First-principles data

Fe2B (space group I4/mcm, No. 140), +2.4% biaxial strain in the (001) plane by SevenNet-0 (machine-learned potential) => total energy per atom referenced to zero strain 12.65 meV per atom, mean in-plane stress σ∥ (positive = tensile) 8.900 GPa
BeTe (space group F-43m, No. 216), +6.75% shear strain between [110] and [001] by GFN1-xTB (tight binding) => total energy per atom referenced to zero strain 22.74 meV per atom, tangential stress 5.059 GPa
triclinic CaGe2O5, +3% biaxial strain in the (010) plane by r2SCAN => total energy per atom referenced to zero strain 17.04 meV per atom, mean in-plane stress σ∥ (positive = tensile) 8.051 GPa
Ga2Mn2Y2B (space group C2/m, No. 12), -1% biaxial strain in the (100) plane by PET-OMAD-S (machine-learned potential) => total energy per atom referenced to zero strain 2.106 meV per atom, mean in-plane stress σ∥ (positive = tensile) -1.986 GPa
ordered HfSe1.8Te0.2 (space group P3m1, No. 156), +2% biaxial strain in the (0001) plane, other dimensions held by r²SCAN+D3(BJ) => total energy per atom referenced to zero strain 8.614 meV per atom, mean in-plane stress σ∥ (positive = tensile) 2.657 GPa
V2LuLaO8 (space group I-4m2, No. 119), -2.4% biaxial strain in the (100) plane, other dimensions held by r2SCAN => total energy per atom referenced to zero strain 20.41 meV per atom, mean in-plane stress σ∥ (positive = tensile) -9.678 GPa
BaAl2O4 (space group P6322), +2.4% biaxial strain in the (0001) plane, other dimensions held by r2SCAN => total energy per atom referenced to zero strain 10.17 meV per atom, mean in-plane stress σ∥ (positive = tensile) 4.712 GPa
TmCsS2 (space group R-3m, No. 166), +2% biaxial strain in the (0001) plane, other dimensions held by PBEsol (remark: doubtful: the reference from which the result counts may be unsound) => total energy per atom referenced to zero strain -2.492 meV per atom
Nb2Ta2C5 (space group Cm, No. 8), -1.2% biaxial strain in the (001) plane by PET-OMat-S (machine-learned potential) => total energy per atom referenced to zero strain 6.354 meV per atom, mean in-plane stress σ∥ (positive = tensile) -6.988 GPa
PtZrSi (space group Pnma, No. 62), +2% uniaxial strain along [001], other dimensions held by r2SCAN => total energy per atom referenced to zero strain 7.121 meV per atom, uniaxial tensile stress (negative in compression) 6.733 GPa
GaAlLi2K4P4 (space group I222, No. 23), -0.75% biaxial strain in the (001) plane by PBEsol => total energy per atom referenced to zero strain 0.568 meV per atom, mean in-plane stress σ∥ (positive = tensile) -0.497 GPa
ScO2 (space group C2/m, No. 12), +2.4% biaxial strain in the (001) plane, other dimensions held by HSE06 (remark: doubtful: two programs disagree under PBEsol) => total energy per atom referenced to zero strain 15.95 meV per atom
chalcopyrite SnCdP2 (space group I-42d, No. 122), +3% biaxial strain in the (001) plane, other dimensions held by r2SCAN => total energy per atom referenced to zero strain 18.54 meV per atom, mean in-plane stress σ∥ (positive = tensile) 3.762 GPa
Fe5CoNi (space group Cm), -4.5% biaxial strain in the (100) plane by PET-OMat-S (machine-learned potential) => total energy per atom referenced to zero strain 36.20 meV per atom, mean in-plane stress σ∥ (positive = tensile) -9.863 GPa
15R-SiC (space group R3m), +0.8% uniaxial strain along [1-100] by MEAM (force field) => total energy per atom referenced to zero strain 0.743 meV per atom, uniaxial tensile stress (negative in compression) 2.871 GPa
PdPtFe4 (space group F-43m, No. 216), +1% uniaxial strain along [001] by PBEsol => total energy per atom referenced to zero strain 0.804 meV per atom, uniaxial tensile stress (negative in compression) 2.122 GPa